Calculated properties

Crystal & Space group & System & Method & Remark & Result \\
\hline
ScAuPd & P4/mmm & - & TM & - & DOS within ~0.2 eV of E$_F$ 0.588 states/eV per atom \\
tetragonal CaBeSe$_2$ & No. 122 & - & r2SCAN meta-GGA & - & ΔE$_f$ -1.44 eV/atom \\
hexagonal NbFeAs & No. 189 & - & r2SCAN meta-GGA & not the ground state; doubtful: it relaxed to a cell whose proportions differ from the given one's by over 8% & elastic constant C$_{13}$ 152.3 GPa; elastic constant C$_{33}$ 279.1 GPa; elastic constant C$_{44}$ 107.1 GPa; largest atomic spin magnetic moment 2.338 Bohr magnetons; orbital contribution to the magnetic moment of the most magnetic element 0.047 Bohr magnetons; isotropic Poisson ratio (VRH) 0.315 \\
orthorhombic Fe$_3$Al$_5$ & No. 65 & - & PBEsol+DMFT & - & maximum dynamically screened moment of a d shell in the paramagnetic state 0.494 Bohr magnetons; largest unscreened (instantaneous) d-shell local moment 1.735 Bohr magnetons; quasiparticle mass renormalisation 1.673 \\
C8H8Cl4 & P21/c & - & PBEsol+D3 & - & computed lowest direct band-gap energy E$_{dir}$ 3.919 eV \\
trigonal Ca$_2$AlGaSn$_2$H$_2$ & No. 156 & - & HSE06 hybrid DFT & - & computed electronic band gap 0.77 eV \\
Al5N3PAs & R3m & at 5 GPa & DFT (PBEsol) & - & computed electronic band gap 0.00 eV \\
trigonal PbAs$_2$O$_6$ & No. 162 & - & HSE06 hybrid DFT & - & computed lowest direct band-gap energy E$_{dir}$ 4.296 eV; harmonic mean of the directional hole effective masses 0.571 m_e \\
cubic Sc$_6$LuGaO & No. 216 & - & SevenNet-0 (machine-learned potential) & without LO-TO splitting & maximum zone-center phonon frequency (no LO-TO splitting) 352 cm⁻¹ \\
hexagonal LaFI$_2$ & No. 194 & - & HSE06+BSE & doubtful & E$_b$^exc of the direct-exciton ground state 0.544 eV; optical gap (lowest bright exciton) 3.214 eV; refractive index at 589 nm including excitonic effects 2.263 \\
rhombohedral Nb$_2$CO$_2$ & No. 166 & - & vdW-DF-cx & - & computed electronic band gap 0.00 eV \\
Fe4Pt3Ni & Pmmm & - & DFT (PBEsol) & - & compression modulus 226 GPa \\